Relaxed structures from a DFT study of the reaction H(g) + F* → HF(g) (abstraction by a radical) at a surface Si atom on F-covered Si(001)-2×1

They can include metastable forms and reference structures, such as a clean host or a free molecule. Learned potentials proposed many of the starting structures, and made any amorphous part.

A slab (F16H32Si112), relaxed in r2SCAN+rVV10 with the first 64 atoms held:
160
Lattice="15.3748 0 0 0 15.3748 0 0 0 25" pbc="T T F"
H 1.922 0.789 6
H 5.766 0.789 6
H 9.609 0.789 6
H 13.453 0.789 6
H 1.922 3.055 6
H 5.766 3.055 6
H 9.609 3.055 6
H 13.453 3.055 6
H 1.922 4.633 6
H 5.766 4.633 6
H 9.609 4.633 6
H 13.453 4.633 6
H 1.922 6.899 6
H 5.766 6.899 6
H 9.609 6.899 6
H 13.453 6.899 6
H 1.922 8.476 6
H 5.766 8.476 6
H 9.609 8.476 6
H 13.453 8.476 6
H 1.922 10.742 6
H 5.766 10.742 6
H 9.609 10.742 6
H 13.453 10.742 6
H 1.922 12.32 6
H 5.766 12.32 6
H 9.609 12.32 6
H 13.453 12.32 6
H 1.922 14.586 6
H 5.766 14.586 6
H 9.609 14.586 6
H 13.453 14.586 6
Si 1.922 1.922 6.968
Si 5.766 1.922 6.968
Si 9.609 1.922 6.968
Si 13.453 1.922 6.968
Si 1.922 5.766 6.968
Si 5.766 5.766 6.968
Si 9.609 5.766 6.968
Si 13.453 5.766 6.968
Si 1.922 9.609 6.968
Si 5.766 9.609 6.968
Si 9.609 9.609 6.968
Si 13.453 9.609 6.968
Si 1.922 13.453 6.968
Si 5.766 13.453 6.968
Si 9.609 13.453 6.968
Si 13.453 13.453 6.968
Si 0 1.922 8.327
Si 3.844 1.922 8.327
Si 7.687 1.922 8.327
Si 11.531 1.922 8.327
Si 0 5.766 8.327
Si 3.844 5.766 8.327
Si 7.687 5.766 8.327
Si 11.531 5.766 8.327
Si 0 9.609 8.327
Si 3.844 9.609 8.327
Si 7.687 9.609 8.327
Si 11.531 9.609 8.327
Si 0 13.453 8.327
Si 3.844 13.453 8.327
Si 7.687 13.453 8.327
Si 11.531 13.453 8.327
Si 3.871 0 9.684
Si 7.66 0 9.684
Si 11.559 0 9.684
Si 15.347 0 9.684
Si 3.871 3.844 9.684
Si 7.66 3.844 9.684
Si 11.559 3.844 9.684
Si 15.347 3.844 9.684
Si 3.871 7.687 9.684
Si 7.66 7.687 9.684
Si 11.559 7.687 9.684
Si 15.347 7.687 9.684
Si 3.871 11.531 9.684
Si 7.66 11.531 9.684
Si 11.559 11.531 9.684
Si 15.347 11.531 9.684
Si 1.922 0 10.972
Si 9.609 0 10.972
Si 1.922 3.844 10.973
Si 9.609 3.844 10.972
Si 1.922 7.687 10.972
Si 9.609 7.687 10.972
Si 1.922 11.531 10.973
Si 9.609 11.531 10.972
Si 5.766 0 11.111
Si 13.453 0 11.11
Si 5.766 3.843 11.11
Si 13.453 3.844 11.111
Si 5.766 7.687 11.111
Si 13.453 7.687 11.111
Si 5.766 11.531 11.111
Si 13.453 11.531 11.11
Si 1.922 1.922 12.3
Si 9.609 1.922 12.3
Si 1.921 5.766 12.3
Si 9.609 5.766 12.299
Si 1.921 9.609 12.3
Si 9.609 9.609 12.3
Si 1.922 13.453 12.3
Si 9.61 13.453 12.3
Si 5.765 1.922 12.502
Si 13.453 1.922 12.502
Si 5.766 5.765 12.503
Si 13.452 5.766 12.503
Si 5.765 9.609 12.503
Si 13.453 9.609 12.502
Si 5.765 13.453 12.502
Si 13.453 13.453 12.502
Si 0.079 1.922 13.77
Si 3.765 1.922 13.77
Si 7.766 1.922 13.77
Si 11.453 1.922 13.77
Si 0.078 5.765 13.771
Si 3.765 5.765 13.77
Si 7.766 5.765 13.77
Si 11.452 5.765 13.77
Si 0.078 9.609 13.77
Si 3.765 9.61 13.77
Si 7.766 9.609 13.77
Si 11.452 9.609 13.77
Si 0.079 13.453 13.77
Si 3.765 13.453 13.77
Si 7.766 13.453 13.77
Si 11.453 13.453 13.77
Si 0.711 0 14.974
Si 3.132 0 14.974
Si 8.399 0 14.973
Si 10.82 0 14.974
Si 0.711 3.843 14.975
Si 3.132 3.844 14.975
Si 8.398 3.843 14.974
Si 10.82 3.843 14.974
Si 0.71 7.687 14.974
Si 3.132 7.687 14.973
Si 8.398 7.687 14.974
Si 10.82 7.687 14.974
Si 0.71 11.531 14.974
Si 3.132 11.531 14.974
Si 8.399 11.531 14.974
Si 10.82 11.531 14.974
F 0.159 0 16.477
F 3.686 0.001 16.477
F 7.845 -0.001 16.476
F 11.374 0.001 16.476
F 0.159 3.843 16.478
F 3.684 3.844 16.478
F 7.847 3.843 16.478
F 11.372 3.844 16.477
F 0.157 7.687 16.476
F 3.685 7.687 16.476
F 7.847 7.687 16.477
F 11.372 7.687 16.478
F 0.159 11.53 16.478
F 3.684 11.532 16.478
F 7.846 11.532 16.476
F 11.374 11.53 16.477

A slab (F15H32Si112, net moment 1 μB), relaxed in r2SCAN+rVV10 with the first 64 atoms held:
159
Lattice="15.3748 0 0 0 15.3748 0 0 0 25" pbc="T T F"
H 1.922 0.789 6
H 5.766 0.789 6
H 9.609 0.789 6
H 13.453 0.789 6
H 1.922 3.055 6
H 5.766 3.055 6
H 9.609 3.055 6
H 13.453 3.055 6
H 1.922 4.633 6
H 5.766 4.633 6
H 9.609 4.633 6
H 13.453 4.633 6
H 1.922 6.899 6
H 5.766 6.899 6
H 9.609 6.899 6
H 13.453 6.899 6
H 1.922 8.476 6
H 5.766 8.476 6
H 9.609 8.476 6
H 13.453 8.476 6
H 1.922 10.742 6
H 5.766 10.742 6
H 9.609 10.742 6
H 13.453 10.742 6
H 1.922 12.32 6
H 5.766 12.32 6
H 9.609 12.32 6
H 13.453 12.32 6
H 1.922 14.586 6
H 5.766 14.586 6
H 9.609 14.586 6
H 13.453 14.586 6
Si 1.922 1.922 6.968
Si 5.766 1.922 6.968
Si 9.609 1.922 6.968
Si 13.453 1.922 6.968
Si 1.922 5.766 6.968
Si 5.766 5.766 6.968
Si 9.609 5.766 6.968
Si 13.453 5.766 6.968
Si 1.922 9.609 6.968
Si 5.766 9.609 6.968
Si 9.609 9.609 6.968
Si 13.453 9.609 6.968
Si 1.922 13.453 6.968
Si 5.766 13.453 6.968
Si 9.609 13.453 6.968
Si 13.453 13.453 6.968
Si 0 1.922 8.327
Si 3.844 1.922 8.327
Si 7.687 1.922 8.327
Si 11.531 1.922 8.327
Si 0 5.766 8.327
Si 3.844 5.766 8.327
Si 7.687 5.766 8.327
Si 11.531 5.766 8.327
Si 0 9.609 8.327
Si 3.844 9.609 8.327
Si 7.687 9.609 8.327
Si 11.531 9.609 8.327
Si 0 13.453 8.327
Si 3.844 13.453 8.327
Si 7.687 13.453 8.327
Si 11.531 13.453 8.327
Si 3.871 0 9.684
Si 7.66 0 9.684
Si 11.559 0 9.684
Si 15.347 0 9.684
Si 3.872 3.844 9.685
Si 7.661 3.843 9.683
Si 11.562 3.843 9.682
Si 15.347 3.844 9.684
Si 3.871 7.687 9.685
Si 7.66 7.687 9.685
Si 11.555 7.687 9.687
Si 15.345 7.687 9.685
Si 3.872 11.53 9.685
Si 7.66 11.532 9.683
Si 11.562 11.532 9.682
Si 15.347 11.531 9.684
Si 1.922 0 10.972
Si 9.609 0 10.972
Si 1.922 3.844 10.972
Si 9.612 3.839 10.967
Si 1.92 7.687 10.972
Si 9.606 7.687 10.979
Si 1.922 11.531 10.972
Si 9.612 11.536 10.967
Si 5.765 0 11.11
Si 13.452 0 11.111
Si 5.768 3.844 11.112
Si 13.453 3.844 11.111
Si 5.766 7.687 11.11
Si 13.45 7.687 11.112
Si 5.768 11.531 11.112
Si 13.453 11.531 11.111
Si 1.921 1.922 12.3
Si 9.609 1.921 12.298
Si 1.919 5.766 12.3
Si 9.607 5.758 12.298
Si 1.919 9.609 12.3
Si 9.607 9.617 12.298
Si 1.921 13.453 12.3
Si 9.609 13.454 12.298
Si 5.765 1.921 12.502
Si 13.452 1.922 12.503
Si 5.765 5.768 12.504
Si 13.449 5.765 12.505
Si 5.765 9.607 12.504
Si 13.449 9.61 12.504
Si 5.765 13.454 12.502
Si 13.452 13.453 12.503
Si 0.078 1.922 13.77
Si 3.765 1.922 13.77
Si 7.766 1.92 13.768
Si 11.451 1.922 13.77
Si 0.076 5.765 13.771
Si 3.763 5.766 13.769
Si 7.766 5.763 13.772
Si 11.446 5.76 13.77
Si 0.076 9.609 13.771
Si 3.763 9.609 13.769
Si 7.766 9.612 13.772
Si 11.446 9.615 13.77
Si 0.078 13.453 13.77
Si 3.765 13.453 13.77
Si 7.766 13.454 13.768
Si 11.451 13.453 13.77
Si 8.42 7.687 14.93
Si 0.71 0 14.974
Si 3.132 0 14.974
Si 8.399 0 14.972
Si 10.819 0 14.973
Si 0.71 3.844 14.974
Si 3.132 3.844 14.973
Si 8.394 3.84 14.976
Si 10.816 3.84 14.976
Si 0.709 7.687 14.975
Si 3.13 7.687 14.972
Si 10.816 7.688 14.968
Si 0.71 11.531 14.974
Si 3.131 11.531 14.973
Si 8.394 11.534 14.976
Si 10.816 11.535 14.976
F 0.159 -0.001 16.478
F 3.683 0 16.478
F 7.846 0 16.476
F 11.37 0.001 16.477
F 0.16 3.843 16.478
F 3.685 3.847 16.477
F 7.843 3.84 16.481
F 11.366 3.84 16.48
F 0.159 7.687 16.48
F 3.689 7.688 16.475
F 11.389 7.688 16.463
F 0.16 11.531 16.478
F 3.685 11.529 16.477
F 7.843 11.534 16.481
F 11.366 11.535 16.48
